DFT results

| Crystal | Symmetry | Case | Theory | DFT-PBEsol per-axis ⟨u²⟩^(1/2) of Si at T = 298 K [angstrom] |
|---|---|---|---|---|
| BaK2SiO4 | I4/mcm, #140 | element: Si | PBEsol, harmonic | 0.079 |